| compound | symmetry | case | theory | remark | substitution energy [eV] |
|---|---|---|---|---|---|
| PtSe4Sn | Imma, orthorhombic | point defect Fe(Pt), 1/4 substitution | PW91 | doubtful: it includes the strain energy of another functional's geometry | 0.8 |
| CHf2Mo2N | Cmmm, orthorhombic | point defect P(N), 1/4 substitution | PET-OMat-S (machine-learned potential) | - | 2.9 |
| Ti2HfCN2 | P3m1 | Nb substituting for Hf, 1 in 4 | r2SCAN | - | 1.2 |
| HgInGaTe4 | I-4 | Si substituting for In, 1 in 5 | SevenNet-0 (machine-learned potential) | - | 0.9 |
| ordered ZnTe0.25S0.75 | P-43m, cubic | point defect Br(Te), 1/4 substitution | PBE | - | 0.4 |
| ordered Sn0.25Si0.25Ge0.5 | P3m1, trigonal | point defect Sb(Sn), 1/9 substitution | LDA | doubtful | 0.4 |
| ordered In0.25Ga0.75Se | P3m1, trigonal | point defect Sn(In), 1/4 substitution | LAK | doubtful: it includes the strain energy of another functional's geometry | 1.7 |
| ordered TiSi0.5Ge0.5 | P2/m, monoclinic | point defect Sb(Ge), biaxially strained by +1.5% in the ordered crystal's own (001) plane, 1 out of 6 | PBEsol | - | 0.6 |
| CNb2P MAX phase | - | point defect Ta(Nb), 1/16 substitution | r2SCAN | - | 0.1 |
| ordered Ta0.25Nb0.75N | Cm, monoclinic | point defect O(N) (next to 6 Nb), 1/12 substitution | r2SCAN | - | -1.0 |
| ordered Al0.5In0.25Ga0.25Te0.25Se0.75 | - | point defect Pb(Al) (next to 1 Ga and 3 Se) in a sheet, 1/8 substitution | PET-MAD-S 1.6 (machine-learned potential) | - | 1.7 |
| IPPd8 | P-4, tetragonal | point defect As(P), 1/4 substitution | PET-OMat-S (machine-learned potential) | - | 0.8 |
| Al2GaN3 | P3m1, trigonal | point defect Mg(Al) (site 1 of 4), 1/16 substitution | PBEsol | - | 3.2 |
| shandite Ni3S2Sn2 | - | point defect Sb(Sn) (8-fold site), 1/8 substitution | PBE | doubtful: it includes the strain energy of another functional's geometry | 0.4 |
| kesterite Cu2Se4SiZn | - | point defect Au(Zn), 1/4 substitution | SevenNet-l3i5 (machine-learned potential) | - | 1.6 |
| ordered Ge0.1Si0.9 | R3m, rhombohedral | point defect As(Si) (site 4 of 9), 1/27 substitution | r2SCAN | doubtful: it includes the strain energy of another functional's geometry | 0.6 |
| Al2Ga3InN6 | Pm, monoclinic | point defect Sc(Al) (site 2 of 2), 1/4 substitution | LDA | doubtful: it includes the strain energy of another functional's geometry | -0.1 |
| Ga3N4Y | P-43m, cubic | point defect Cd(Y), 1/4 substitution | PET-OMat-S (machine-learned potential) | - | 4.3 |
| ordered Ge0.3Si0.7 | Cm, monoclinic | point defect Ga(Ge) (site 1 of 3), 1/9 substitution | PET-OMat-S (machine-learned potential) | - | 0.4 |
| Mg2O6SiTi | R3, rhombohedral | point defect Nb(Ti), 1/4 substitution | PBEsol | doubtful | 2.5 |
| Al2C3Zr5 | C2/m, monoclinic | point defect P(C) (site 2 of 2), 1/9 substitution | SevenNet-0 (machine-learned potential) | - | -0.4 |
| P4PdZn | Pc, monoclinic | point defect Cu(Pd), 1/4 substitution | PBEsol | - | 1.4 |
| ordered Ge0.25Si0.75O2 | Immm, orthorhombic | point defect Fe(Si) (site 2 of 2), 1/9 substitution | r2SCAN | doubtful: it includes the strain energy of another functional's geometry | 4.6 |
| rutile-type CrO2 | - | point defect Sc(Cr), 1/8 substitution | r2SCAN | - | -2.1 |
| AlCu | P-6m2, hexagonal | point defect Co(Cu), 1/18 substitution | PBEsol | - | -0.8 |
| IrO2 | P4_2/mnm, tetragonal | point defect F(O), 1/16 substitution | PBEsol | - | 0.6 |
| Bi2GeS2Te2 | - | point defect Cl(S) (6-fold site) in a sheet, 1/8 substitution | SevenNet-l3i5 (machine-learned potential) | - | -0.3 |
| ordered Ga0.5Al0.5N | P3m1, trigonal | point defect Mn(Al) (site 2 of 3), 1/12 substitution | vdW-DF-C09 | doubtful: it includes the strain energy of another functional's geometry | 3.7 |
| ordered ZnS0.6Se0.4 | Cm, monoclinic | point defect Cl(S) (site 2 of 3), 1/9 substitution | PBEsol | doubtful | 1.5 |
| ordered TiGe0.5Si1.5 | C2, monoclinic | point defect Zr(Ti) (next to 3 Ge and 7 Si), 1/12 substitution | PET-OMat-S (machine-learned potential) | - | 0.2 |
| CdO4SiZn | I2_12_12_1, orthorhombic | point defect Al(Si), 1/4 substitution | PBE+D3 | doubtful: it includes the strain energy of another functional's geometry | 2.2 |
| CuMg3O4 | Pm-3m, cubic | point defect Ga(Cu), 1/4 substitution | vdW-DF-C09 | doubtful: it includes the strain energy of another functional's geometry | -2.4 |